Simulation summary

Crystal & Symmetry & Functional & Remark & ΔH$_{mix}$ relative to Zr$_{5}$CuSn$_{3}$ (P63/mcm) and Zr$_{5}$AuSn$_{3}$ (P63/mcm) [meV atom⁻¹] \\
\hline
Zr$_{10}$CuAuSn$_{6}$ & P$\bar{3}$1m & GGA-PBEsol & doubtful: it includes the strain energy of another functional's geometry & -0.719 \\